Computed values

Q: What does r2SCAN+rVV10 give for a top Ga atom (originally bonded to 3 F and 2 O) carrying 2 OCH3 (the surface has 2 F fewer) on fluorinated β-phase Ga2O3(010) with 11.6 F per square nanometre (1.37 nm² cell) (remark: the surface is metastable, as it has a lower form)?
A: The atoms-in-molecules (AIM) Bader charge of Ga is 2.03 e, the net Bader charge of all ligands is -1.20 e, the distance the Ga atom is displaced outwards is 0.03 Å, the shortest bond distance from the Ga atom to the surface is 1.86 Å and the number of bonds anchoring the gallium atom to the surface that remain is 3.

Q: What does DFT (r2SCAN) give for Ga on Si's site in 3C-SiC in F-43m?
A: The QTAIM charge of the Ga atom with the defect in the -1 charge state is 1.31 e.

Q: What does r2SCAN+rVV10 give for a top Ga atom (originally bonded to 5 F) carrying 3 NMe2 (the surface has 3 F fewer) on GaF3(01-12) at its fivefold site (2.01 nm² cell) (remark: a state may be metastable)?
A: The atoms-in-molecules (AIM) Bader charge of Ga is 1.80 e, the net Bader charge of all ligands is -1.15 e, the distance the Ga atom is displaced outwards is 2.50 Å and the number of bonds anchoring the gallium atom to the surface that remain is 0.0.

Q: What does r2SCAN+rVV10 give for a neutral Ga atom on In's site in InN (0001) surface, 2×2, In adatoms, otherwise adsorbate-free (1.30 nm² cell)?
A: The Bader charge of the Ga atom (in the top atomic layer (a site that bears an adatom)) is 1.50 e and the Bader charge of the Ga atom (in the fifth atomic layer) is 1.65 e.